Task: estimate the HSE06 result for Nd2NF3 (space group C2/m, monoclinic) (remark: 4f levels left out).
Answer: computed band gap 4.04 eV